DFT results

| formula | system | functional | remark | initial-state O 1s binding-energy shift (relative to its element's mean in the defect-free film) [eV] | initial-state O 1s binding-energy shift (relative to the same atom without the defect) [eV] |
|---|---|---|---|---|---|
| InGaZnO$_4$ with an amorphous structure | O atom (bonded to 2 In, 1 Ga and 1 Zn; 2.55 Å from the defect) at interstitial H (charge -1; as H on metal; nearest metals Zn at 1.7 Å, In at 1.8 Å, Zn at 2.8 Å, In at 2.8 Å and Ga at 2.9 Å) | r2SCAN | not checked against measurements; a learned potential made the glass; usually not the lowest form at this charge; without the cell's charged background, about 0.2 eV higher per unit of positive charge; with the core hole its sign may differ | 0.14 | -0.26 |